Calculated properties

[HSEsol] Ta4W3 (Cm), (010) surface, 8.0 Å film: electronic DOS in a window of about ±0.2 eV centered on the Fermi energy = 0.597 states/eV per atom
[HSE06] (001) LaIr4B4 surface (P4_2/n, No. 86), 7.9 Å thick: electronic DOS in a window of about ±0.2 eV centered on the Fermi energy = 0.278 states/eV per atom
[r2SCAN] (110) NbRh2Al3 surface (P4/mmm, No. 123), 10.4 Å thick: electronic DOS in a window of about ±0.2 eV centered on the Fermi energy = 0.561 states/eV per atom
[SOGGA] BaGa3, film with its surfaces parallel to the (10-11) planes, ~7 Å thick, outermost Ga replaced by Ge: electronic DOS in a window of about ±0.2 eV centered on the Fermi energy = 0.322 states/eV per atom
[HSE06] (110) HfZrMoZn surface (F-43m, No. 216), 7.0 Å thick: electronic DOS in a window of about ±0.2 eV centered on the Fermi energy = 0.736 states/eV per atom
[PBEsol] Ti3VC3 (Cmcm), (001) surface, 4.3 Å film: electronic DOS in a window of about ±0.2 eV centered on the Fermi energy = 0.408 states/eV per atom
[rev-vdW-DF2] (10-10) La2Rh3Zn surface (P6_3/mmc, No. 194), 14.5 Å thick: electronic DOS in a window of about ±0.2 eV centered on the Fermi energy = 0.691 states/eV per atom
[r2SCAN] Sc6CN2, film with its surfaces parallel to the (100) planes, film thickness ~14 Å, plane indexed on the ordered lattice, Ga replacing the outermost Sc atoms: electronic DOS in a window of about ±0.2 eV centered on the Fermi energy = 0.387 states/eV per atom
[HSE12s] (010) CaAg3Ga3 surface (P2_1/m, No. 11), 6.5 Å thick: electronic DOS in a window of about ±0.2 eV centered on the Fermi energy = 0.321 states/eV per atom
[HSEsol] (010) FeNi5 surface (Cmmm, No. 65), 5.2 Å thick (remark: doubtful): electronic DOS in a window of about ±0.2 eV centered on the Fermi energy = 0.290 states/eV per atom, spin polarization near E_F = -31.58 %
[r2SCAN] (11-20) RuRhCoAl3 surface (P3m1, No. 156), 4.1 Å thick: electronic DOS in a window of about ±0.2 eV centered on the Fermi energy = 0.599 states/eV per atom, spin polarization near E_F = -15.35 %, largest on-site spin moment = 1.874 Bohr magnetons
[r2SCAN] (10-10) HfIrIn surface (P-62m, No. 189), 15.5 Å thick: electronic DOS in a window of about ±0.2 eV centered on the Fermi energy = 0.436 states/eV per atom
[r2SCAN] (110) AuZnGe surface (F-43m, No. 216), 8.6 Å thick (remark: doubtful): electronic DOS in a window of about ±0.2 eV centered on the Fermi energy = 0.400 states/eV per atom
[SCAN+rVV10] (100) La6RuTe5 surface (C2/m, No. 12), 11.0 Å thick: electronic DOS in a window of about ±0.2 eV centered on the Fermi energy = 0.702 states/eV per atom
[HSE06] Sc2SbS (R-3m), (10-10) surface, 9.9 Å film: electronic DOS in a window of about ±0.2 eV centered on the Fermi energy = 0.433 states/eV per atom
[HSE06] Ca3Mg3In2Ga (P-62m, No. 189) (remark: doubtful): electronic DOS in a window of about ±0.2 eV centered on the Fermi energy = 0.430 states/eV per atom
[r2SCAN] (010) TaSn2 surface (Fddd, No. 70), 4.9 Å thick: electronic DOS in a window of about ±0.2 eV centered on the Fermi energy = 0.701 states/eV per atom
[HISS] Au2GeSb (R-3m), (11-20) surface, 5.9 Å film: electronic DOS in a window of about ±0.2 eV centered on the Fermi energy = 0.461 states/eV per atom
[HISS] (11-20) Y2Cu2GeSn surface (P3m1, No. 156), 6.5 Å thick: electronic DOS in a window of about ±0.2 eV centered on the Fermi energy = 0.318 states/eV per atom
[r2SCAN+rVV10] (11-20) Hf2NiCu3Al2 surface (P3m1, No. 156), 8.3 Å thick: electronic DOS in a window of about ±0.2 eV centered on the Fermi energy = 0.669 states/eV per atom
[r2SCAN+SOC] Hf6VAs2 (P-62m, No. 189): electronic DOS in a window of about ±0.2 eV centered on the Fermi energy = 0.695 states/eV per atom
[WC] (101) CrIr surface (P4/mmm, No. 123), 4.3 Å thick: electronic DOS in a window of about ±0.2 eV centered on the Fermi energy = 1.009 states/eV per atom
[LDA] PdIn4 (P4/nbm, No. 125): electronic DOS in a window of about ±0.2 eV centered on the Fermi energy = 0.385 states/eV per atom
[HSE06] (110) Mg4La2PtAg surface (Amm2, No. 38), 5.8 Å thick: electronic DOS in a window of about ±0.2 eV centered on the Fermi energy = 0.597 states/eV per atom